Q: What does DFT-PBEsol give for the V-Cr compound V4Cr (R-3m, rhombohedral) (under an applied pressure of 12 GPa)?
A: The near-Fermi-level density of states (DOS, window half-width ≈ 0.2 eV) is 1.291 states/eV per atom.

Q: What does SOGGA give for the Ta-W-Ti compound Ta2W4Ti (R-3m, rhombohedral)?
A: The near-Fermi-level density of states (DOS, window half-width ≈ 0.2 eV) is 0.975 states/eV per atom.

Q: What does rSCAN give for Y4ZnGe3 (yttrium zinc germanide) (P4/mmm, tetragonal)?
A: The near-Fermi-level density of states (DOS, window half-width ≈ 0.2 eV) is 0.684 states/eV per atom.

Task: estimate the DFT-HSE06 result for SrSnZnSb2 (strontium tin zinc antimonide) (Cmc21, orthorhombic).
Answer: near-Fermi-level density of states (DOS, window half-width ≈ 0.2 eV) 0.090 states/eV per atom

Task: estimate the DFT-PBEsol result for the Ta-Ni-Ir compound Ta2Ni3Ir (R-3m, rhombohedral) (remark: doubtful: the average over energy may be far from the value at the Fermi level itself, and can even change the other way).
Answer: near-Fermi-level density of states (DOS, window half-width ≈ 0.2 eV) 1.056 states/eV per atom

Q: What does DFT-HSE06 give for ErZnAsO (R-3m, rhombohedral) (keeping the LaZnAsO lattice) (remark: doubtful: the run may have ended in a false, metastable or unconverged electronic or spin state)?
A: The near-Fermi-level density of states (DOS, window half-width ≈ 0.2 eV) is 0.911 states/eV per atom, the spin polarisation in the vicinity of the Fermi level is -89.07 % and the maximum local spin moment is 2.718 μ_B.

Task: estimate the DFT-r2SCAN result for TiRuIr6 (P4/mmm).
Answer: near-Fermi-level density of states (DOS, window half-width ≈ 0.2 eV) 0.788 states/eV per atom

Task: estimate the DFT-r2SCAN result for PtNiGe2 (platinum nickel germanide) (Pmc21, orthorhombic).
Answer: near-Fermi-level density of states (DOS, window half-width ≈ 0.2 eV) 0.288 states/eV per atom

Q: What does rVV10 give for the Sc-Hg-Ga compound Sc3HgGa2 (P4/mmm, tetragonal)?
A: The near-Fermi-level density of states (DOS, window half-width ≈ 0.2 eV) is 0.667 states/eV per atom.

Task: estimate the DFT-HSE06 result for the V-Mo-Au compound V2MoAu (P4/mmm, tetragonal) (keeping the Ti2MoAu lattice).
Answer: near-Fermi-level density of states (DOS, window half-width ≈ 0.2 eV) 0.875 states/eV per atom and mean magnitude of the group velocity on the Fermi surface 3.128 10⁵ m/s

Task: estimate the DFT-PBEsol result for WRu4Al3 (Pmmm).
Answer: near-Fermi-level density of states (DOS, window half-width ≈ 0.2 eV) 0.462 states/eV per atom, G_Hill 120.5 GPa, modulus of elasticity (Hill average) 310.3 GPa, Poisson's ratio νH in the Hill approximation 0.287, isotropic aggregate VP 6.294 km/s and aggregate shear-wave velocity VS 3.439 km/s

Q: What does DFT-r2SCAN give for Sr2CuGe (strontium copper germanide) (R3m, rhombohedral)?
A: The near-Fermi-level density of states (DOS, window half-width ≈ 0.2 eV) is 0.680 states/eV per atom, the mean magnitude of the group velocity on the Fermi surface is 3.218 10⁵ m/s, the Drude plasma energy ħω_p averaged over directions is 2.783 eV, the ab-plane unscreened plasma frequency is 3.377 eV, the product of resistivity and electron mean free path, averaged over directions is 26.09 10⁻¹⁶ Ω m² and the ab-plane ρ × λ is 18.24 10⁻¹⁶ Ω m².

Task: estimate the DFT-PBEsol result for platinum diboride (PtB2) (Pmmn, orthorhombic).
Answer: near-Fermi-level density of states (DOS, window half-width ≈ 0.2 eV) 0.313 states/eV per atom

Task: estimate the r²SCAN+rVV10 result for SrNiSn2Ge (strontium nickel tin germanide) (I4mm, tetragonal).
Answer: near-Fermi-level density of states (DOS, window half-width ≈ 0.2 eV) 0.287 states/eV per atom

Q: What does DFT-r2SCAN give for Al2TaC3 (aluminum tantalum carbide) (P-3m1, trigonal) (+2% isotropic strain within the (10-10) plane)?
A: The near-Fermi-level density of states (DOS, window half-width ≈ 0.2 eV) is 0.275 states/eV per atom, the strain energy is 11.59 meV atom⁻¹ and the direction-averaged in-plane stress σip (positive for tension) is 8.713 GPa.

Task: estimate the rVV10 result for Mo2ZrS3Te3 (P3m1, trigonal) (keeping the Hf2ZrS3Te3 lattice).
Answer: near-Fermi-level density of states (DOS, window half-width ≈ 0.2 eV) 0.472 states/eV per atom, spin polarisation in the vicinity of the Fermi level 49.43 % and maximum local spin moment 1.813 μ_B

Task: estimate the optB88-vdW result for the Mg-Ir-Sn compound MgIr2Sn2 (P-3m1, trigonal) (under biaxial strain of +1.5% in the (11-20) plane, other dimensions fixed).
Answer: near-Fermi-level density of states (DOS, window half-width ≈ 0.2 eV) 0.420 states/eV per atom

Task: estimate the mBEEF result for the Ti-Ta-Ni compound Ti3TaNi2 (Fmm2, orthorhombic).
Answer: near-Fermi-level density of states (DOS, window half-width ≈ 0.2 eV) 1.063 states/eV per atom

Task: estimate the optB88-vdW result for Sn3S5Te (P3m1).
Answer: near-Fermi-level density of states (DOS, window half-width ≈ 0.2 eV) 0.215 states/eV per atom

Q: What does DFT (LDA) give for the Ti-V compound TiV (P21/m, monoclinic)?
A: The near-Fermi-level density of states (DOS, window half-width ≈ 0.2 eV) is 1.652 states/eV per atom and the mean magnitude of the group velocity on the Fermi surface is 2.222 10⁵ m/s.

Task: estimate the rMS-RPBEl result for the Ta-Nb compound Ta2Nb5 (I4/mmm, tetragonal).
Answer: near-Fermi-level density of states (DOS, window half-width ≈ 0.2 eV) 1.444 states/eV per atom

Q: What does DFT-PBEsol give for the Cu-Al compound Cu2Al (C2/m, monoclinic) (keeping the Ag2Al lattice)?
A: The near-Fermi-level density of states (DOS, window half-width ≈ 0.2 eV) is 0.338 states/eV per atom.

Q: What does DFT (LDA) give for the Zr-Mg-Ga compound ZrMg2Ga (I4/mmm, tetragonal)?
A: The near-Fermi-level density of states (DOS, window half-width ≈ 0.2 eV) is 0.972 states/eV per atom and the mean magnitude of the group velocity on the Fermi surface is 3.363 10⁵ m/s.

Task: estimate the DFT-HSE06 result for the Ti-Rh-Al compound TiRhAl4 (Cmmm, orthorhombic).
Answer: near-Fermi-level density of states (DOS, window half-width ≈ 0.2 eV) 0.371 states/eV per atom